Computed values

hydroxylated wurtzite ZnO(0001) (5.6 bridging OH/nm²), surface Zn atom (bonded to 3 O, and to O of the adsorbate; 1.2 Å below the adsorbate-free surface's top heavy atom) beside the adsorbed product of the step O-H* + AlMe2(OiPr) → O-AlMe(OiPr)* + CH4, coverage 0.92 per nm²
functional: r2SCAN ΔSCF on r2SCAN+rVV10 geometries
remark: its lab check passed, but had no case like this; the slab has an unscreened polarization field; the slab's own field lowers the top's lines by roughly 0.2 eV against the substrate's; its calibration, in a metal, may not carry over; the product may have lower forms
Zn 2p3/2 binding energy (referenced to the vacuum level of the adsorbate-free surface, calibrated to one measured line): 1024.52 eV